Calculated properties

Task: estimate the r²SCAN+rVV10 result for a surface N atom (bonded to H and Si, and to Si of the adsorbate; accepting an H bond from N, donating an H bond to N; level with the adsorbate-free surface's top heavy atom) beside the adsorbed product of the step N-H* + SiMe3Cl → N-SiMe3* + HCl on β-Si₃N₄(0001) (6.0 NH₂/nm², 6.0 NH/nm²) (surface coverage 0.67 nm⁻²) (remark: the product may have lower forms).
Answer: length of the N–H bond 1.03 Å, length of the N–Si bond 1.72 Å, distance from surface N to the bonded Si atom of the adsorbate 1.72 Å, hydrogen-bond distance to the H of the donor N–H group 2.39 Å and H···N distance of the donated hydrogen bond 1.91 Å

Q: What does HSE give for the fluorine–vacancy pair moving on the oxygen sublattice in rock-salt MgO (path: the lowest for long-range travel, charge +1) (remark: a rival form or path lies close; not checked against measurements)?
A: The migration volume (positive if pressure raises the barrier) is 10.4 Å³, the strain derivative of the migration barrier for biaxial strain in the (001) plane (tensile positive), minimum over orientations is -157 meV/%, the dE_m/dε for in-plane biaxial strain, (001) plane (ε > 0 in tension, max. over orientations) is -143 meV/%, the lowest (signed) strain coefficient of the migration energy among orientations, under uniaxial tension along [110] is -118 meV/% and the max. dE_m/dε over orientations (uniaxial stress ∥ [110], tensile ε > 0) is -31 meV/%.

Q: What does HSE06 on r²SCAN geometries give for a Ga atom (bonded to 4 O; 2.72 Å from the defect) at an O vacancy holding one H (charge -1; as H on metal; the missing O was bonded to 2 In and 1 Zn; nearest metals In at 2.1 Å, In at 2.1 Å, Zn at 2.2 Å, Zn at 2.7 Å and Zn at 3.6 Å) in reduced-density amorphous InGaZnO₄ (ρ = 4.75 g cm⁻³) (remark: such values missed their lab check; a learned potential made the glass; metals trap two of the electrons, and in HSE06 such forms are almost never as stable as charge +1)?
A: The nuclear quadrupole coupling constant C_Q of ⁷¹Ga is 15.5 MHz.

Task: estimate the ωB97M-V//ωB97X-D3(BJ) result for the unimolecular decomposition of BiH₃(g) to BiH₂(g) and H(g) (remark: not checked against measurements).
Answer: bond cleavage energy at 0 K 2.47 eV

Q: What does PBE0-D3(BJ)//ωB97X-D3(BJ) give for the gas-phase ion-pair formation e⁻ + Ni(CO)3(SMe2) → Ni(CO)2(SMe2)⁻ + CO⁺ + e⁻ (remark: not checked against measurements; the double hybrid and the other functionals disagree)?
A: The 0 K thermochemical limit for the reaction is 14.79 eV.

Task: estimate the HISS result for missing O atom with N added, near the boundary of amorphous SiO₂ on amorphous InGaZnO₄ (model 2) (at a depth of 0.5 Å in amorphous InGaZnO₄ from interface 2) (remark: one site in one model; a metastable level in HSE06; the same calculation in HSE06 missed its lab check).
Answer: +1/0 CTL referenced to the VBM of amorphous InGaZnO₄ 1.89 eV and 0/-1 CTL referenced to the VBM of amorphous InGaZnO₄ 2.09 eV

Task: estimate the r²SCAN result for the point defect Re_Hf in monoclinic HfO₂ (total magnetic moment 0 μB for q = +3 and 1 μB for q = +2) (remark: such values missed their lab check).
Answer: relaxation energy in charge state +3, from the equilibrium geometry of charge state +2 0.75 eV, SHR in charge state +3, from the geometry of charge state +2 16, effective phonon energy ħΩ in charge state +3, along the +3/+2 configuration coordinate 36 meV, relaxation energy in charge state +2, from the equilibrium geometry of charge state +3 0.82 eV, SHR in charge state +2, from the geometry of charge state +3 18 and effective phonon energy ħΩ in charge state +2, along the +3/+2 configuration coordinate 36 meV

Q: What does ωB97M-V//r²SCAN+rVV10 give for the reaction O-H* + Hf(MeCp)2Me2 → O-Hf(MeCp)Me2* + MeCpH (Hf(MeCp)2Me2 = dimethylbis(methylcyclopentadienyl)hafnium) on amorphous SiO₂ surface bearing 4.1 OH groups per nm² (1.45 nm² supercell) (remark: not checked against measurements; one patch of a glass that a learned potential made; the slab has a lower form)?
A: The reaction energy with the products still adsorbed, referenced to the separated reactants is -1.15 eV, the energy of the separated products relative to the separated reactants is -0.30 eV and the desorption energy E_des of the gas-phase product is 0.85 eV.

Task: estimate the r²SCAN result for an O atom (bonded to 1 Ga and 2 Zn; 4.00 Å from the defect) at an O vacancy (charge +2; the missing O was bonded to 4 Zn; nearest metals Zn at 2.0 Å, Zn at 2.1 Å, Zn at 2.2 Å, Zn at 2.8 Å and Zn at 3.3 Å) in amorphous In-Ga-Zn oxide (In:Ga:Zn = 1:1:4) (remark: such values missed their lab check; a learned potential made the glass).
Answer: oxygen-17 quadrupolar coupling C_Q 3.97 MHz and electric field gradient asymmetry parameter 0.82

Q: What does ωB97M-V//ωB97X-D3(BJ) give for the gas-phase dissociative ionization e⁻ + CuCp(PMe3) → Cu(PMe3)⁺ + Cp + 2 e⁻ (remark: not checked against measurements)?
A: The 0 K thermochemical limit for the reaction is 8.74 eV.

Q: What does rev-vdW-DF2//r²SCAN+rVV10 give for atomic Cl adsorbed on 4H-SiC(0001), with one H on each top Si atom (coverage 1.02 per nm², reacted: HCl (with H from the surface, unbound)) (remark: not checked against measurements; other products may be lower)?
A: The energy of reactive adsorption from the gas phase, negative for exothermic adsorption is -0.95 eV.

Task: estimate the scalar-relativistic MP2 result for an isolated system of one neutral nitrogen atom and one neutral yttrium atom (lowest state found, referenced to the free atoms) (remark: not checked against measurements).
Answer: two-body interaction energy at 0.45 Å separation 793.1 eV, two-body interaction energy at 0.5 Å separation 590.0 eV, two-body interaction energy at 0.6 Å separation 343.8 eV, two-body interaction energy at 0.7 Å separation 203.5 eV, two-body interaction energy at 0.8 Å separation 118.4 eV and two-body interaction energy at 0.9 Å separation 67.67 eV

Task: estimate the GGA-PBEsol result for an ordered alloy with boron at a site fraction x = 1/32 on the silicon sublattice of Si in Fd3̄m, cubic (Si₃₁B (I4̄3m), uncharged cell, stretched in the [111] direction with all other strains free to relax) (remark: not checked against measurements; earlier instabilities weren't tested).
Answer: ideal tensile strength σ_ideal at the first Cauchy stress maximum 21.2 GPa, critical engineering strain εc at peak tensile stress 18.7 % and solute-induced relative change in the host's ideal strength in tension 4.9 %

Task: estimate the LDA result for AlN (wurtzite), Zn content 16.7% and Zr content 16.7% of cation sites (film orientation (0001), -1% biaxial strain, Al₃₂Zn₈Zr₈N₄₈ simulation cell, one quasi-random structure) (remark: not checked against measurements).
Answer: cell length a 3.168 Å and c lattice parameter 5.060 Å

Q: What does r²SCAN+rVV10 with PBEsol's Born charges and ε∞ give for perovskite SrTiO₃ with 3 Sr replaced by Ba in a supercell of 4 formula units (lowest arrangement found, (001) film clamped to the lattice of SrVO3, space group P4mm, pseudocubic axes a ≤ b, single domain at 0 K and fixed strain) (remark: this method missed its lab check; functionals give different forms of the perovskite cell; for one orientation of the dopants; the cell is polar, so this may be a frozen ferroelectric's response; r2SCAN+rVV10 missed a lab check of how strain shifts anatase's soft mode; omits the quantum motion that keeps real SrTiO3 non-polar)?
A: The change in out-of-plane polarization from 0 to 1 MV/cm, for the softer sign of the field is 1.54 μC cm⁻² and the electrostatic energy density stored at 1 MV/cm in the dielectrically softer direction along the film normal is 0.76 J/cm³.

Q: What does r²SCAN+rVV10//rev-vdW-DF2 give for the reaction Mo((CH3)3CN)2(N(CH3)2)2* + O* → Mo(CH3C(CH2)(CH3)N)((CH3)3CN)(N(CH3)2)2* + OH* on Mo(111) (remark: this method puts whole depositions too far uphill)?
A: The reaction energy with each species adsorbed separately is 0.31 eV.

Q: What does r²SCAN+rVV10 give for Nb,N-codoped polar orthorhombic HfO₂ (Pca2₁) with Nb on 3.12% of cation sites and N on 1.56% of anion sites (mechanically free, single Hf₃₁NbO₆₃N SQS, monodomain, long axis as 1, polarization as 3, sign of P taken from the fluorite reference) (remark: not checked against measurements)?
A: The stiffness matrix element C11 is 407 GPa, the stiffness matrix element C22 is 418 GPa, the stiffness matrix element C33 is 411 GPa, the stiffness matrix element C23 is 135 GPa, the stiffness matrix element C13 is 118 GPa and the stiffness matrix element C12 is 155 GPa.

Q: What does scalar-relativistic CCSD(T) give for an isolated system of one neutral carbon atom and one neutral nickel atom (most stable electronic state found within the spin-unrestricted approach) (remark: unlike r2SCAN's)?
A: The twice the total spin projection (2S_z) at 1 Å is 0.00 and the twice the total spin projection (2S_z) at 1.1 Å is 0.00.

Task: estimate the transition-state theory on HSE06-D3(BJ)//r²SCAN+rVV10 result for the reaction O-[C3H9Si]* + Zr(NMe2)4 → O-Zr(NMe2)3* + [C3H9Si]NMe2 (Zr(NMe2)4 = tetrakis(dimethylamido)zirconium) at a full inhibitor layer of (dimethylamino)trimethylsilane (bound by SiMe3(NMe2) + H* → SiC3H9* + C2H7N; 3.0 per nm²) on hydroxylated monoclinic ZrO₂(1̄11) with 4.5 bridging OH nm⁻² (cell footprint 1.33 nm², gas pressure set to 10 Pa) (remark: not checked against measurements; a higher saddle may lie on the way; from a constrained structure, not a true saddle; with estimated vibrations).
Answer: log10 of the rate constant from the adsorbed state in s⁻¹ at 250 °C -27.8

Task: estimate the HSE06 + Boltzmann transport with a constant relaxation time result for tetragonal Y₂BiO₂ in I4/mmm, tetragonal (geometry optimized at the r²SCAN level) (remark: the same calculation in r2SCAN missed its lab check on Hall coefficients for a constant mean free path; may not be converged; so anisotropic that a polycrystal's value can lie far from the mean; numerically unsure, as it hardly conducts in one direction).
Answer: low-field Hall coefficient R0 for H ∥ a at T = 295 K -1.45 ×10⁻¹⁰ m³/C, low-field ordinary RH (295 K, H ∥ c) 0.527 ×10⁻¹⁰ m³/C and ordinary Hall effect (OHE) coefficient averaged over orientations at 295 K (weak field, negative for electrons) -0.792 ×10⁻¹⁰ m³/C

Task: estimate the rev-vdW-DF2 result for the reaction BC* → B* + C* on Si-terminated IrSi(011) (axes b < a < c).
Answer: stretched B-C bond length in the TS geometry (bond breaking) 2.25 Å, magnitude of the imaginary vibrational wavenumber at the saddle point, slab kept rigid 65 cm-1, Q_ads^TS (Bader, net) -1.13 e and zero-point energy contribution to the forward activation barrier -0.06 eV

Q: What does DD-PBE0 give for fluorine incorporated in place of oxygen in an amorphous In-Zn-O network (In-to-Zn ratio of 5 to 1) (replacing O that was bonded to In at 2.08, 2.13, 2.17 and 2.27 Å, Fermi energy at the conduction band edge, with respect to ½F₂ and ½O₂) (remark: a learned potential made the glass; not checked against measurements; one site in one model; includes a lasting rearrangement of the glass)?
A: The charged-state formation energy (q = +1) is -1.25 eV.

Task: estimate the HSE06 on r²SCAN geometries result for an O atom (bonded to 2 Ga and 1 Zn; 3.56 Å from the defect) at an O vacancy holding one H (charge -1; as H on metal; the missing O was bonded to 3 Ga; nearest metals Ga at 1.4 Å, Ga at 1.6 Å, Ga at 2.2 Å, Ga at 3.4 Å and Zn at 3.4 Å) in amorphous ternary oxide containing gallium and zinc in a mole ratio of 2 to 1 (remark: such values missed their lab check; a learned potential made the glass; metals trap two of the electrons, and in HSE06 such forms are almost never as stable as charge +1).
Answer: oxygen-17 quadrupolar coupling C_Q 5.10 MHz

Task: estimate the RPBE//rev-vdW-DF2 result for the surface reaction H₂O(ads) + O(ads) → 2 OH(ads) on Co/Si-terminated CoSi(100) (remark: a lower minimum lies just before the saddle; the top lies below the separated reactants or products).
Answer: reaction barrier referenced to the separately adsorbed reactants -0.01 eV